Crystal & Symmetry & Functional & Remark & Elastic stiffness constant C11 [GPa] & Elastic stiffness constant C12 [GPa] & Elastic stiffness constant C13 [GPa] & Elastic stiffness constant C33 [GPa] & Elastic stiffness constant C44 [GPa] \\
\hline
LiMgP & No. 129 & PBE & doubtful: the cell is unstable against strain in DFT & 91.16 & -0.21 & 21.46 & 86.44 & -23.84 \\